cadmium germanium nitride (CdGeN2) (space group No. 33); r2SCAN+rVV10; r2SCAN-BTE κ_l ∥ a at 300 K: 23.55 W/m-K; lattice contribution to the thermal conductivity along b at 300 K (Boltzmann transport, r2SCAN meta-GGA): 28.87 W/m-K; lattice contribution to the c-axis thermal conductivity at 300 K from Boltzmann transport theory at the r2SCAN level: 28.12 W/m-K; Λ at κ_cum/κ_L = 0.5 (r2SCAN phonon BTE, 300 K): 489.1 nm; mean κ_lat at 300 K with no phonon–isotope scattering (r2SCAN phonon BTE): 27.83 W/m-K; four-phonon (4ph) share of scattering among the phonons responsible for heat transport at 300 K from the Peierls–Boltzmann equation in r2SCAN: 5.0 %
olivine-type Mg2SiSe4; r²SCAN; r2SCAN-BTE κ_l ∥ a at 300 K: 1.96 W/m-K; lattice contribution to the thermal conductivity along b at 300 K (Boltzmann transport, r2SCAN meta-GGA): 2.53 W/m-K; lattice contribution to the c-axis thermal conductivity at 300 K from Boltzmann transport theory at the r2SCAN level: 3.96 W/m-K; Λ at κ_cum/κ_L = 0.5 (r2SCAN phonon BTE, 300 K): 32.9 nm; mean κ_lat at 300 K with no phonon–isotope scattering (r2SCAN phonon BTE): 2.89 W/m-K; four-phonon (4ph) share of scattering among the phonons responsible for heat transport at 300 K from the Peierls–Boltzmann equation in r2SCAN: 5.9 %